DFT results

an isolated pair of neutral Be and Ge atoms, lowest electronic state found, classical scattering by the repulsive part of the potential, by centre-of-mass energy | scalar-relativistic LDA (remark: not checked against measurements) | momentum-transfer cross section at 100 eV 1.89 Å² | momentum-transfer cross section at 300 eV 0.994 Å² | momentum-transfer cross section at 1000 eV 0.421 Å² | momentum-transfer cross section at 3000 eV 0.164 Å²
SiHCl2/Ir(111) adsorption system | RPBE//rev-vdW-DF2 (remark: the same calculation in rev-vdW-DF2 missed its lab check) | formation energy w.r.t. HCl(g) + SiH4(g) + H2(g) -2.21 eV
w-aluminium nitride, V_Al–H_i, defect charge -2, Cs point symmetry | r2SCAN meta-GGA | length of the defect's H-N bond 1.035 angstrom | H···A distance (A = nearest acceptor faced by the defect H, here N) 2.533 angstrom | total spin magnetic moment 0 μB
clean surface of InGaZnO4 in the amorphous phase, C atom (bonded to 3 H and C; one of 2 alike) of intact adsorbed iPrOH, coverage 0.86 × 10¹⁴ cm⁻² | HSE06 ΔSCF on r2SCAN+rVV10 geometries (remark: its lab check passed, but had no case like this; one small patch, and a learned potential made the glass) | C 1s binding energy (referenced to the vacuum level of the adsorbate-free surface, calibrated to one measured line) 290.70 eV
CH2CH(a) → C2H2(a) + H(a) on the Pt(111) facet | harmonic transition-state theory on rev-vdW-DF2 (remark: this method missed its lab check on barriers) | log10 kf(200 °C) in s⁻¹ 6.0 | log10 kf(300 °C) in s⁻¹ 7.3 | log10 kf(400 °C) in s⁻¹ 8.2 | log10 of the site-normalized backward rate constant in s⁻¹ at unit coverages, 300 °C 5.7
unsaturated bond on a Ge atom bonded to three other Ge atoms, close to the interface of GeO2 on Ge(001), 1.5 Å into the Ge from interface 2, total charge 0, reaction: Ge-H → bare Ge + H in a nearby bond | HSE06 + transition-state theory with a kT/h prefactor (remark: one path at one site in one model; not checked against measurements) | log10 of the ZPE-corrected forward rate constant in s⁻¹ at 125 °C -12.0 | log10 of the ZPE-corrected forward rate constant in s⁻¹ at 400 °C -1.6 | log10(k_rev/s⁻¹) with zero-point energy correction at 125 °C 5.3 | log10(k_rev/s⁻¹) with zero-point energy correction at 400 °C 8.6
amorphous Al2O3 with 7.2 OH/nm², reaction Hf(OiPr)4 → Hf(OiPr)3* + OiPr* (Hf(OiPr)4 = tetraisopropoxohafnium), slab cell with a surface area of 2.22 nm² | optB88-vdW//r2SCAN+rVV10 (remark: r2SCAN+rVV10 missed its lab check on barriers; a higher saddle may lie on the way; an unconfirmed saddle; one patch of a glass that a learned potential made; other bonds change too; the saddle may be that of another motion; the slab has a lower form) | transition-state energy referenced to the reactants at infinite separation -2.68 eV
gas-phase dissociative electron attachment e⁻ + PhCF3 → C7H4F3 (SMILES FC(F)(F)c1[c]cccc1) + H⁻, parent molecule: trifluoromethylbenzene | B2GP-PLYP-D3(BJ)//ωB97X-D3(BJ) (remark: not checked against measurements) | 0 K thermochemical threshold energy 4.34 eV